{"compound": "LiBiW2O8", "space_group": "P2/c", "method": "r2SCAN + spin-orbit coupling", "valence spin splitting [meV]": 0.00, "valence spin splitting coefficient α [eV Å]": 0.00, "conduction spin splitting [meV]": 0.00, "conduction spin splitting coefficient α [eV Å]": 0.00}
{"compound": "InGa2Al2", "space_group": "P4/mbm", "method": "r²SCAN", "width of hyperbolic range [eV]": 0.00, "mean interband ε2 from 800 to 2500 nm": 94}
{"compound": "Sr2AuScO6", "space_group": "Fm-3m", "method": "r²SCAN", "distance to the next valence band [eV]": 0.00}
{"compound": "Hf4SbAsP2", "space_group": "P-6m2", "method": "r²SCAN", "unscreened plasma energy of free electrons [eV]": 2.60, "least unscreened plasma energy over polarisations [eV]": 1.89, "lowest plasmon [eV]": 19.36, "sunlight absorbed by an opaque piece [%]": 47, "daylight through a 10 nm film [%]": 29, "width of hyperbolic range [eV]": 0.00}
{"compound": "ZrNi5Si2", "space_group": "Immm", "method": "r²SCAN", "colour CIELAB (L*)": 80, "colour CIELAB (a*)": 1, "colour CIELAB (b*)": 11, "colour CIELAB (C*)": 11}
{"compound": "C8H18N2O12Se2V2", "space_group": "P-1", "method": "r2SCAN+U+rVV10 shifted to the HSE06 gap", "onset of direct absorption at 1 per μm [eV]": 3.96, "calculated onset above band gap [eV]": 0.03, "onset of direct absorption at 10 per μm [eV]": 5.67, "direct absorption at 589 nm [per μm]": 0.00, "efficiency of an ideal solar cell 0.5 μm thick by direct absorption [%]": 0.0}
{"compound": "TbIrSi3", "space_group": "I4mm", "method": "r²SCAN", "elastic constant (C11) [GPa]": 224, "elastic constant (C12) [GPa]": 80.1, "elastic constant (C13) [GPa]": 99.8, "elastic constant (C33) [GPa]": 256, "elastic constant (C44) [GPa]": 67.8, "elastic constant (C66) [GPa]": 56.6}
{"compound": "YPtAl4", "space_group": "Cmcm", "method": "r²SCAN", "states at the Fermi level [per eV per atom]": 0.31}